crystal & symmetry & theory & result \\
\hline
ordered In₀.₅Ga₀.₅Te & R3m, No. 160 & PBE+D4 & E_form -0.26 eV/atom \\
Y₂Sc₃AlN₆ & P3m1, No. 156 & PBEsol & cell volume per atom 11.7 Å3/atom \\